When HCHO adsorbed on Ru(0001) precovered with 11.8 F per nm² (1.02 nm² cell) is calculated with rev-vdW-DF2 (remark: this method missed its lab check on clean surfaces), the ΔE_ads (negative for stable adsorption) is -1.19 eV and the change in E_ads with respect to the pristine surface (positive = less strongly bound) is 0.20 eV.
When BH₃ on Br-precovered Mo(321) (7.2 Br/nm²) (slab cell with a surface area of 1.11 nm²) is calculated with optB88-vdW//rev-vdW-DF2 (remark: the same calculation in rev-vdW-DF2 missed its lab check on clean surfaces), the ΔE_ads (negative for stable adsorption) is -2.18 eV and the change in E_ads with respect to the pristine surface (positive = less strongly bound) is 0.46 eV.
When Ir(CH₂CHCH₂)₃ on H-precovered Ir(211) (5.5 H/nm²) (slab cell with a surface area of 1.82 nm²) is calculated with r²SCAN+rVV10//rev-vdW-DF2 (remark: the same calculation in rev-vdW-DF2 missed its lab check on clean surfaces), the ΔE_ads (negative for stable adsorption) is -4.45 eV and the change in E_ads with respect to the pristine surface (positive = less strongly bound) is 1.87 eV.